First-principles data

Calculations on CuMgRuSi [F-43m] with PBEsol yield a bulk modulus of 163 GPa. Calculations on GaHfNi [I4mm] with MACE-MPA-0 (machine-learned potential) yield a bulk modulus of 131 GPa. With SevenNet-l3i5 (machine-learned potential), we obtain for Fe2O5Sr3 [Immm] a bulk modulus of 88 GPa. Calculations on CdO3Sn [R3c] with MACE-MPA-0 (machine-learned potential) yield a bulk modulus of 147 GPa. As measured, CdO3Sn (phase not stated) has a bulk modulus of 185 GPa. With SevenNet-0+D3(BJ) (machine-learned potential), we obtain for Pt2S4Se4TiZr [C2/m] a bulk modulus of 56 GPa. With PBEsol, we obtain for BaSc3Al8 [P3m1] a bulk modulus of 72 GPa. Calculations on Al3Sc2Zn [R-3m] with HSE06 yield a bulk modulus of 90 GPa. With PBEsol, we obtain for GaPd5Y [P4/mmm] a bulk modulus of 148 GPa. Calculations on Co2Pd3Pt3 [Fmmm] with EAM (force field) yield a bulk modulus of 259 GPa. With PBEsol, we obtain for As3In5S3 [Pmm2] a bulk modulus of 32 GPa. With PBEsol, we obtain for MgB2SiO6 [R-3] a bulk modulus of 169 GPa. With PET-OMAD-S (machine-learned potential), we obtain for Mg2PtSiSr [I4mm] a bulk modulus of 61 GPa.